First-principles data

We ran DFT (r2SCAN) on CuLiMg (space group Pnma, #62) and found that its net moment is 0.00 μB per atom.
We ran r2SCANh on LiTaO2 (space group P63/mmc) and found that its net moment is 0.00 μB per atom.
When CaFe2O4 (space group P21/m) is calculated with r2SCAN+U+rVV10, the net moment is 0.00 μB per atom.
We ran DFT (r2SCAN) on B₅Re₄ (space group P6₃/mmc, #194) and found that its net moment is 0.00 μB per atom.
When IrMn₃Pd₂ (space group P4/mmm, #123) is calculated with DFT-PBE, the net moment is 0.00 μB per atom.
When MnNi₂O₆Te (space group R3, #146) is calculated with r2SCAN+U, the net moment is 0.50 μB per atom.
We ran r2SCAN+rVV10 on K₂O₉Sr₈ (space group R-3m, #166) and found that its net moment is 0.00 μB per atom.
When Br₁₀Cs₄I₂Sn₃ (space group P4/m, #83) is calculated with r2SCAN+rVV10, the net moment is 0.00 μB per atom.
When AgAuS (space group C2/c, #15) is calculated with r2SCAN+rVV10, the net moment is 0.00 μB per atom.
We ran r2SCAN+U on MnSO4 (space group P-1) and found that its net moment is 0.00 μB per atom.
When Cu₂Rh₁₃ (space group I4/mmm, #139) is calculated with DFT (r2SCAN), the net moment is 0.00 μB per atom.
When Fe₃Rh₂Y (space group P6/mmm, #191) is calculated with DFT-PBE, the net moment is 0.00 μB per atom.
When Cs2SnSiTe4 (space group I-42m) is calculated with r2SCAN+rVV10, the net moment is 0.00 μB per atom.
When Sc2Pt2Ga (space group Immm) is calculated with DFT (r2SCAN), the net moment is 0.00 μB per atom.
We ran DFT (r2SCAN) on CaCuSr (space group Pnma, #62) and found that its net moment is 0.00 μB per atom.
We ran DFT (r2SCAN) on Ba2ZnS3 (space group Cmc21) and found that its net moment is 0.00 μB per atom.